Simulation summary

crystal, symmetry, system, method, remark, surface formation energy [J m-2]
Rb2Ta3SnSb4, R-3m, (0001) surface, r2SCAN+rVV10, -, 0.18
cubic BaHg (211), Pm-3m, -, DFT (PBE), -, 0.43
tetragonal CsRb2BN2 (101), I4/mmm, another cut, r2SCAN+rVV10, may be polar, 0.47
orthorhombic La2ScRh3 (001), Immm, -, r2SCAN meta-GGA, -, 0.58
monoclinic CsSiN2H (010), C2/c, -, r2SCAN+rVV10, -, 0.19
tetragonal AcPt2Ge2 (101), I4/mmm, -, r2SCAN meta-GGA, -, 1.25
monoclinic Cs2Cu(SH)S (100), C2/m, another cut, r2SCAN+rVV10, -, 0.16
LaNiZn4, P-6m2, "(11-21) surface, no spin", r2SCAN meta-GGA, -, 1.18
cubic LiPt2Sn (110), Fm-3m, -, DFT (PBE), -, 0.64
Be4P6N12S, Cm, (010) surface, r2SCAN meta-GGA, -, 0.96
cubic AcRh2 (111), Fd-3m, another cut, r2SCAN meta-GGA, -, 1.42
RhPtGe, Pnma, (102) surface, r2SCAN meta-GGA, -, 1.60
tetragonal Pt2B2N (114), I4/mmm, -, DFT (PBE), -, 1.07
rhombohedral Mg2HfB4 (0001), R-3m, -, r2SCAN meta-GGA, -, 1.07
Pr2FeCoSi6, Cm, "(010) surface, no spin", r2SCAN meta-GGA, -, 1.35
orthorhombic TbNiSi2 (100), Cmcm, no spin, r2SCAN meta-GGA, -, 1.68